double perovskite NiMnSc₂O₆ | r2SCAN+U (remark: without scattering by spins) | r2SCAN+U phonon thermal conductivity in the a direction at room temperature from Boltzmann transport theory 4.97 W/m·K | κ_lat,b (300 K, BTE, r²SCAN+U) 5.40 W/m·K | r²SCAN+U Boltzmann transport lattice thermal conductivity κ_lat along [001] at room temperature 4.64 W/m·K | phonon thermal conductivity κph in the direction where it is highest, from the Boltzmann equation with r2SCAN+U at room temperature 5.40 W/m·K | average κL at room temperature without isotope scattering (r2SCAN+U, phonon BTE) 4.94 W/m·K
Th₂Cu₇Al₃ (space group #10), (100) surface plane | r²SCAN | work function Φ 3.98 eV
CaZnS₂ (space group #31) | r2SCAN+rVV10 | volume 20.9 Å^3/atom
FeNi6 (space group R-3) | r2SCAN, with independent particles | optical constant k of the film at 248 nm 1.91 | n_film(248 nm) 1.25
AgMg₂GaTe₄ (space group #121) | a learned potential, quasi-harmonic to first order, on a structure that the potential relaxed and DFT didn't | linear thermal expansion coefficient αc at room temperature calculated with a machine learning interatomic potential -0.4 10⁻⁶/K
Mg₂GaPN₄ (space group #31) | r2SCAN's bands fitted to HSE06's (with spin-orbit coupling) | energy gap Eg of the band structure used, at the HSE06+SOC level 4.05 eV
ZrTiInN (space group #186) | HSE | calculated E_gap 0.00 eV
Sr2CrNbO6 (space group P63/mmc) | r2SCAN+U | net spin moment 0.00 μB per atom